1. tetragonal Ga2ZnTi5 (100) surface (space group No. 139), 7.9 Å thin film: MACE-MPA-0 (machine-learned potential) surface energy per unit area 1.6 J m⁻²
2. ScPd2Ga (space group P63/mmc): HSE06 (remark: doubtful: it includes the strain energy of another functional's geometry) formation enthalpy -1.0 eV/atom
3. Ba2CuSi2O7 (space group P-421m): r²SCAN0 maximum local spin moment 0.821 μB
4. trigonal PdZr3Hf3Sb2 (space group No. 157), neutral Hf_Zr defect, 27-atom supercell, elemental reference states: PBEsol defect formation enthalpy ΔH_f 0.3 eV